Computed values

amorphous InGaZnO4, Zn atom (bonded to 5 O; to 4 O without the defect; 3.28 Å from the defect) at interstitial H (charge -1; as H on metal; nearest metals In at 1.9 Å, In at 2.0 Å, Zn at 3.3 Å, Zn at 3.3 Å and Ga at 3.3 Å) by r²SCAN (remark: not checked against measurements; a learned potential made the glass; usually not the lowest form at this charge; without the cell's charged background, about 0.2 eV higher per unit of positive charge; with the core hole its sign may differ) → initial-state ΔBE(Zn 1s) vs. the Zn mean in the defect-free film -0.10 eV, initial-state ΔBE(Zn 1s) vs. the same atom without the defect -0.14 eV